Calculated properties

Crystal; Symmetry; Case; Theory; Remark; E_surf [J/m^2]
hexagonal KB3C2N2; P-6, no. 174; (0001) face; r2SCAN+rVV10; may be polar; 0.40
Pt3PbSb2; Cmcm; (010) surface; r²SCAN; -; 0.68